Calculated properties

With scalar-relativistic r2SCAN, we obtain for an isolated pair of neutral K and Zn atoms (lowest electronic state found) a highest occupied orbital energy (1.8 Å apart) of -2.16 eV, a highest occupied orbital energy (2 Å apart) of -2.03 eV, a highest occupied orbital energy (2.2 Å apart) of -1.93 eV, a highest occupied orbital energy (2.4 Å apart) of -2.42 eV, a highest occupied orbital energy (2.6 Å apart) of -2.44 eV and a highest occupied orbital energy (2.8 Å apart) of -2.46 eV.

Calculations on one added water molecule (whole or as two hydroxyls) in amorphous In-Zn oxide (In:Zn = 2:1) (charge 0, as two hydroxyls, with O bonded to Zn at 1.99 Å, In at 2.29 Å, In at 2.33 Å, and O bonded to Zn at 1.94 Å, Zn at 2.06 Å, In at 2.37 Å) with DFT (r2SCAN) (remark: a learned potential made the glass) yield a highest harmonic wavenumber of the defect's atoms, with the host held of 3696 cm-1 and a mean Bader charge of that O of -1.27 e.

Calculations on a Zn atom (bonded to 4 O at 1.90 to 2.05 Å) in InGaZnO4 (amorphous, quench rate = 3 K/ps) (no defects, quench #1) with r2SCAN with semicore states (remark: such values missed their lab check; a learned potential made the glass) yield a quadrupole coupling C_Q of ⁶⁷Zn of 28.0 MHz.

Calculations on the gas-phase reaction Ru(guan)3 → Ru(guan)2 + guan (guan: N,N'-diisopropyl-2-dimethylamidoguanidinato) with PBE0-D3(BJ) (remark: not checked against measurements) yield a bond dissociation enthalpy at 298 K of 243.8 kJ/mol and a reaction entropy at 298 K and 1 bar of 259 J/(mol K).

With RPBE//r2SCAN+rVV10, we obtain for an inhibitor layer of ethanethiol (bound by EtSH → C2H5S* + ½ H2) on clean Mo(110) (1.54 nm² of surface per supercell) (remark: r2SCAN+rVV10 missed its lab check on layers' densities and losses) a saturation coverage (until sites run out or further molecules gain over 2.0 eV less than the first) of 5.9 molecules per nm².

With PBEsol ΔSCF on r2SCAN geometries, we obtain for platinum at an interstitial site in alpha-quartz SiO2 (No. 154) (charge 0, atom: Si with 4 O at 1.64 to 1.80 Å and 1 Pt at 2.31 Å, 2.3 Å from the defect) (remark: such values missed their lab check; the frozen core may make Si's shifts 10 to 20% too large) a core-level Si 2p binding-energy shift (relative to the perfect crystal) of -0.53 eV.

With CCSD(T)//ωB97X-D3(BJ), we obtain for gaseous SiHFClI (name: chlorofluoroiodosilane) a vertical ionization energy of 10.26 eV and an adiabatic ionization energy of 9.88 eV.

Calculations on hydrogen at an interstitial site in ZB GaAs (charge +1, C3v symmetry, atom: the defect's H, with 1 As and 1 Ga as neighbours) with DFT (r2SCAN) yield an on-site force constant (stiffest axis, with all other atoms held) of 16.3 eV/Å², an on-site force constant (middle axis, with all other atoms held) of 0.44 eV/Å², an on-site force constant (softest axis, with all other atoms held) of 0.44 eV/Å² and a harmonic zero-point energy with H less that with D of 50 meV.